First-principles data

- S4 Sn3 Te4 Ti1 in C2/m, +5.4% [100]/[010] shear strain: DFT-PBEsol density of states within about 0.4 eV of the Fermi level 0.409 states/eV per atom, energy relative to the unstrained cell 5.243 meV/atom, shear stress 1.151 GPa
- Se4 W1 Zr1, 2D slab: DFT-PBE (remark: doubtful) density of states within about 0.2 eV of the Fermi level 0.552 states/eV per atom
- Fe4 Mn1 O8 Zn1 in F-43m: PBE+U lattice constant a 8.584 Å
- C1 N3 Nb2 Ti2 in Cmmm: PET-MAD-S 1.6 (machine-learned potential) shear modulus (Hill average) 137.6 GPa, Young's modulus (Hill average) 354.5 GPa, Poisson's ratio (Hill average) 0.288, longitudinal speed of sound in a polycrystal 8.306 km/s, transverse speed of sound in a polycrystal 4.531 km/s, elastic Debye temperature 689.4 K
- C1 N1 Nb1 W1 in Pm: DFT-PBE calculated band gap 0.00 eV
- LuTaP2Cl2 in R-3m: DFT-PBE formation energy -0.52 eV per atom
- antifluorite Na2S in Fm-3m, +1.6% biaxial strain in the (001) plane, other dimensions held: HSE06@PBE calculated smallest direct gap 3.255 eV
- N3 Sc2 Y1 in P-3m1: DFT (r2SCAN) calculated smallest direct gap 1.068 eV